Crystal; Space group; Case; Functional; Result
yttrium scandium tungsten nitride (YScW2N6); C2/c; -; r2SCAN; "electronic permittivity 6.68; ionic permittivity 8.88; refractive index 2.58; birefringence 0.167; reflectance below the gap 0.195; electronic polarisability 23.4 Å³ per formula unit"
Ca2BiNbO6; Cmc21; -; r2SCAN; static dielectric constant 12
Ga2ZnTe3S; P1; -; HSE06 + spin-orbit coupling; "undoped conductivity over relaxation time (best conducting, 900 K) 0.00017 ×10¹⁸ per Ω m s; undoped conductivity over relaxation time (second, 900 K) 0.00014 ×10¹⁸ per Ω m s; undoped conductivity over relaxation time (third, 900 K) 5.8e-05 ×10¹⁸ per Ω m s"
La2C3N6; C2/m; -; r2SCAN; "rms displacement at 298 K (La, a) 0.083 Å; rms displacement at 298 K (La, b) 0.082 Å; rms displacement at 298 K (La, c) 0.080 Å; rms displacement at 298 K (C, a) 0.099 Å; rms displacement at 298 K (C, b) 0.109 Å; rms displacement at 298 K (C, c) 0.079 Å"
La2Hf2O7 (lanthanum hafnate); Cmc21; -; r2SCAN; "highest mode slope 3.9 cm-1/GPa; highest mode Gruneisen parameter 0.53; bulk modulus 106 GPa"
potassium lithium indium arsenide (K2LiInAs2); Cmce; -; r2SCAN+rVV10; "mean phonon frequency (K) 114 cm-1; mean phonon frequency (Li) 286 cm-1; mean phonon frequency (In) 120 cm-1; mean phonon frequency (As) 133 cm-1"
3R-tungsten diselenide; -; at 300 K; r2SCAN+rVV10; "frequency below which heat is carried in 100 nm grains (50%) 82 cm-1; frequency below which heat is carried in 100 nm grains (90%) 124 cm-1"
Cu2MgSnSe4; I-4; -; r2SCAN; "mean phonon frequency 150 cm-1; Debye temperature of the mean phonon frequency 288 K; widest phonon gap 41 cm-1; zero point energy 27.9 meV/atom; isochoric specific heat at 298 K 0.323 J/(g K)"